Computed values

crystal & system & method & remark & result \\
\hline
V_Si close to the interface between nitrided SiO$_{2}$ and the polar faces of 4H-SiC & 3.2 Å into the 4H-SiC from interface 1, the Si face, (0001), of 4H-SiC against nitrided SiO2, at a site bonded to 4 C & DFT-r2SCAN & one site in one model; the defect moves or rebonds away from this site; a broken-symmetry spin state; the same calculation in HSE06 missed its lab check & effective Hubbard correlation energy U of the defect at charge -1 0.45 eV \\
an O vacancy near the interface of orthorhombic HfO2(100) on amorphous SiO2 & 5.9 Å into the amorphous SiO2 from interface 2, at a site bonded to 2 Si & TASK & one site in one model; the same calculation in HSE06 missed its lab check & effective Hubbard correlation energy U of the defect at charge +1 -1.32 eV \\